DFT results

Task: estimate the transition-state theory on rev-vdW-DF2//r²SCAN+rVV10 (no better than guessing on published processes) result for the initial uptake of MoCl5 after the inhibitor N,N-dimethylaniline (100 Pa; a layer with a one-molecule gap in each cell wherever it stays) on bare Mo(110) versus amorphous SiO2 with 4.1 OH per nm² (precursor at 10 Pa) (remark: this method missed its lab check on sticking probabilities; first steps on ideal surfaces, not a film's selectivity; one patch of a glass that a learned potential made; the slab has a lower form; this approach missed its lab check on selectivity; uptake on Mo(110) may be too high; uptake on SiO2 may be too low).
Answer: log10 of the uptake rate on Mo(110) over that on SiO2 (250 °C) 2.0, log10 of the uptake rate on Mo(110) over that on SiO2 (400 °C) 2.5 and log10 of the uptake rate on Mo(110) over that on SiO2 (550 °C) 2.8